Calculated properties

Formula, Space group, Functional, Formation energy [eV/atom]
OSc4, Pm-3m, OFR2, -1.13
Ti3Nb3Al2C4, P3m1, GAM, -0.33
half-Heusler GePtTi, F-43m, LAK, -0.96
BaO4Pb2Sr, P4/mmm, DFT-r2SCAN, -1.96